formula; space group; case; functional; calculated minimum vertical band gap [eV]
ZnAsS; Pnma; (010) surface, 7.4 Å film; LDA; 0.329